Q: What does rev-vdW-DF2 give for the HfBr3 adsorbate on the Hf/N-terminated HfN(100) facet?
A: The shortest Hf–N bond length between adsorbate and surface is 2.10 Å, the shortest bond from adsorbate Hf to surface Hf is 3.12 Å, the shortest Br–Hf bond length between adsorbate and surface is 2.76 Å and the r_max(Hf–Br), adsorbate-internal bonds is 2.72 Å.